Calculated properties

At the r2SCAN meta-GGA level, N on O's site in amorphous In-Ga-Zn oxide (In:Ga:Zn = 1:4:1) (at an O site originally bonded to Ga at 1.81 Å, Ga at 1.87 Å, Zn at 1.94 Å, Fermi level at the conduction band minimum, against ½N2 and ½O2) (remark: a learned potential made the glass; not checked against measurements, and a related check on crystals missed; one site in one model) shows a formation energy in charge state +1 of 5.80 eV and a formation energy in charge state -1 of 3.88 eV.

According to r2SCAN+rVV10, a (110) SrTiO3/SrZrO3 perovskite SL (1/1 periodicity in cation planes, mechanically free, P21 space group, pseudocubic axes chosen so that a ≤ b) (remark: not checked against measurements; the cell is polar, so this may be a frozen ferroelectric's response; omits the quantum motion that keeps real SrTiO3 non-polar) has an ionic polarisation (point-charge model, formal valences) of 15.7 μC cm⁻².

At the ωB97X-D3(BJ) level, the transition state of the gas-phase oxygen transfer Ru(PhEt) + N2O → RuO(PhEt) + N2 (triplet path, step 2 of 2; PhEt: ethylbenzene) shows a N–O distance (bond broken in the reaction) of 1.55 angstrom, a Mayer bond order of the reaction's scissile N–O bond of 0.76, a Ru–O distance (bond formed in the reaction) of 1.98 angstrom and a Mayer bond order of the Ru–O bond formed in the reaction of 0.65.

According to HSE06 hybrid DFT, an O vacancy occupied by a single H atom in amorphous In-Ga-Zn-O (In:Ga:Zn = 2:3:1) (mean over 3 sites with 1 In + 2 Ga + 1 Zn around the site) (remark: a learned potential made the glass; not checked against measurements; the RPA puts such levels lower in energy; some of its traps are shallow in r2SCAN, and may ionise in a larger cell) has a (+/-) transition level below the conduction band of -0.76 eV and a (+1/-1) charge transition level below the conduction band minimum, after any downhill hop in each charge state of -0.79 eV.

According to HSE06 ΔSCF on r2SCAN+rVV10 geometries, a surface O atom (bonded to Si, and to Si of the adsorbate; 0.1 Å above the adsorbate-free surface's top heavy atom) beside the adsorbed product of the step O-H* + Si2Cl6 → O-Si(SiCl3)Cl2* + HCl (SiCl3 = trichlorosilyl) on α-cristobalite SiO2(101) surface with 4.9 single silanol groups per nm² (adsorbate coverage of 0.61 per nm²) (remark: its lab check passed, but had no case like this; the product may have lower forms) has an O 1s BE (vs. E_vac of the adsorbate-free surface, one-point calibration to experiment) of 538.20 eV and an O 1s chemical shift referenced to the substrate's own O 1s line of 0.25 eV.

At the r2SCAN+rVV10//rev-vdW-DF2 level, the reaction SiI2OH* → SiIOH* + I* on Ru/Si-terminated CsCl-type RuSi(110) (remark: not checked against measurements) shows a ΔrE for separately adsorbed species of 0.06 eV.

According to rev-vdW-DF2//r2SCAN+rVV10, SiH2Cl2 on the fluorinated rutile TiO2(110) surface carrying 5.2 terminal and 5.2 bridging F atoms per nm² (molecular adsorption, coverage 0.87 nm⁻²) (remark: not checked against measurements; depends on the slab's thickness; the surface is metastable, as it has a lower form; at best metastable, as a reacted form is lower in r2SCAN+rVV10) has an electronic adsorption energy ΔE_ads, exothermic negative of -0.28 eV.

At the r2SCAN + a Boltzmann size-effect model level, D022-TiGa3 (I4/mmm, No. 139) ((100) single crystal, transport along [010], fully diffuse surface scattering (p = 0)) (remark: not checked against measurements; its bulk resistivity comes from a calculation that missed its lab check) shows a resistivity of a 5 nm wide square wire at 295 K of 45.0 μΩ-cm, a resistivity of a 10 nm wide square wire at 295 K of 27.9 μΩ-cm and a resistivity of a 20 nm wide square wire at 295 K of 19.2 μΩ-cm.